Computed values

When a Cl-on-N substitution in AlN (neutral, Cl relaxed off-center) is calculated with r²SCAN, the distance of the chlorine atom from its nominal lattice position is 0.71 angstrom.